{"formula": "PtBrCl", "sg": "Cc", "xc": "DFT-LDA", "effective mass of electrons [m0]": 0.57}
{"formula": "Pb2RbCsCl6", "sg": "P4/mmm", "xc": "GGA-PBEsol", "effective mass of electrons [m0]": 0.25}
{"formula": "SnGeS4", "sg": "I-4", "case": "+0.8% uniaxial strain along [100]", "xc": "GGA-PBE", "effective mass of electrons [m0]": 0.38}
{"formula": "BaSrTi2O6", "sg": "P4mm", "case": "+3% biaxial strain in the (001) plane", "xc": "optB88-vdW", "effective mass of electrons [m0]": 0.63}
{"formula": "ordered Ga0.25Al0.75Sb", "sg": "Cc", "xc": "TPSS", "remark": "doubtful", "effective mass of electrons [m0]": 0.09}
{"formula": "h-BN", "sg": "P63/mmc", "xc": "DFT-LDA", "effective mass of electrons [m0]": 0.48}
{"formula": "KScSn2O6", "sg": "Amm2", "xc": "GGA-PBE", "effective mass of electrons [m0]": 0.22}
{"formula": "Nb2LiNaO6", "sg": "R3", "case": "+1.5% shear strain between [0001] and [11-20]", "xc": "GGA-PBE", "remark": "doubtful", "effective mass of electrons [m0]": 2.39}